At the LAK on r2SCAN geometries level, an In atom (neighbours O at 2.10, 2.11, 2.12, 2.18 and 2.37 Å; nearest metal Zn at 3.05 Å; 5.3 Å from the defect) at an O vacancy (charge +1; the missing O was bonded to 3 In and 1 Zn; nearest metals In at 1.6 Å, In at 2.0 Å, In at 2.8 Å, Zn at 2.8 Å and Zn at 3.3 Å) in low-density amorphous structure of InGaZnO4 at 5.24 grams per cubic centimetre (remark: a learned potential made the glass; this form is never the stable one in HSE06) shows a s-projected atomic spin population (PAW sphere) of 0.002 electrons, a spin-up minus spin-down p occupancy of the atom's PAW sphere of 0.003 electrons and an on-site d spin population (PAW sphere) of 0.001 electrons.